First-principles data

[r²SCAN+rVV10] Y3Mn4ZnGa [C2/m]: energy of the lowest non-ferromagnetic order relative to the ferromagnetic state = -96 meV per magnetic atom
[r²SCAN+rVV10] NaYCu2O4 [P4/mmm]: energy of the lowest non-ferromagnetic order relative to the ferromagnetic state = -41 meV per magnetic atom
[r²SCAN] Mo4CoSiB2 [I4/mcm]: energy of the lowest non-ferromagnetic order relative to the ferromagnetic state = 21 meV per magnetic atom
[r²SCAN+U] K4MgCr2F11 [C2/c]: energy of the lowest non-ferromagnetic order relative to the ferromagnetic state = -2 meV per magnetic atom
[r²SCAN+U] La2ZnNiO5 [Ima2]: energy of the lowest non-ferromagnetic order relative to the ferromagnetic state = -111 meV per magnetic atom
[r²SCAN] RbFeZnP2 [Cccm]: energy of the lowest non-ferromagnetic order relative to the ferromagnetic state = -415 meV per magnetic atom
[r²SCAN+U] Fe(HF2)F2 [Cc]: energy of the lowest non-ferromagnetic order relative to the ferromagnetic state = -78 meV per magnetic atom
[r²SCAN] LiVH3 [R-3c]: energy of the lowest non-ferromagnetic order relative to the ferromagnetic state = -280 meV per magnetic atom